Simulation summary

Crystal & Space group & System & Functional & Calculated minimum direct band gap [eV] \\
\hline
GaAlNP & Pmc2₁, #26 & biaxially strained by +1.5% in the (001) plane, cell otherwise fixed & DFT-r2SCAN & 0.630 \\
MoS2 & - & sheet & DFT-HSE06 & 2.311 \\